Simulation summary

Within r²SCAN, rhombohedral EuAg4Sb2 (No. 166) is found to have a Eu 5d contribution to N(EF) in states per eV per Eu atom of 0.30, a Eu 4f contribution to N(EF) in states per eV per Eu atom of 0.55, an Ag 4d contribution to N(EF) in states per eV per Ag atom of 0.021, a Sb 5s contribution to N(EF) in states per eV per Sb atom of 0.013 and a Sb 5p contribution to N(EF) in states per eV per Sb atom of 0.18.
orthorhombic Y4InSnO (No. 63) was studied in r²SCAN, where its Y 4d contribution to N(EF) in states per eV per Y atom equals 0.93, its In 5s contribution to N(EF) in states per eV per In atom equals 0.009, its In 5p contribution to N(EF) in states per eV per In atom equals 0.16, its Sn 5s contribution to N(EF) in states per eV per Sn atom equals 0.005, its Sn 5p contribution to N(EF) in states per eV per Sn atom equals 0.075 and its O 2p contribution to N(EF) in states per eV per O atom equals 0.036.
Within r²SCAN, orthorhombic Rh2HfGe (No. 63) is found to have a Rh 4d contribution to N(EF) in states per eV per Rh atom of 0.52, a Hf 5d contribution to N(EF) in states per eV per Hf atom of 0.41, a Ge 4s contribution to N(EF) in states per eV per Ge atom of 0.053 and a Ge 4p contribution to N(EF) in states per eV per Ge atom of 0.24.
Within r²SCAN, orthorhombic Ca4PtGa3 (No. 25) is found to have a Ca 3d contribution to N(EF) in states per eV per Ca atom of 0.36, a Pt 5d contribution to N(EF) in states per eV per Pt atom of 0.19, a Ga 4s contribution to N(EF) in states per eV per Ga atom of 0.029 and a Ga 4p contribution to N(EF) in states per eV per Ga atom of 0.70.